LDA gives cubic MnAl3 (space group Pm-3m) a net magnetization of 0.45 μB per atom.
r²SCAN predicts that rhombohedral MnSnO3 (space group R-3) (on the lattice of MnGeO3) has a net magnetization of 0.00 μB per atom.
GGA-PBEsol predicts that CdCu2O3 (space group P3m1) (-1.6% biaxial strain in the (0001) plane) (remark: doubtful) has a net magnetization of 0.05 μB per atom.
WC gives VMoSSeTe2 (space group P3m1) a net magnetization of 0.12 μB per atom.
PBE+U predicts that CsCuVO4 (space group P31c) has a net magnetization of 0.14 μB per atom.
r²SCAN gives L12 MnPt3 a net magnetization of 1.15 μB per atom. Measurements on MnPt3 (Pm-3m) find a saturation moment per atom of 1.03 μB (Cu3Au type, 77 K).
PBE+U predicts that β-Mn2V2O7 (space group C2/m) (+3% biaxial strain in the (100) plane) has a net magnetization of 0.91 μB per atom.
GGA-PBE predicts that Cr3SiP (space group Pnma) has a net magnetization of 0.31 μB per atom.